Compound; Symmetry; Method; ΔEf [eV/atom]
BrLaO₄Sb₂; P4/mmm, tetragonal; vdW-DF-cx; -2.20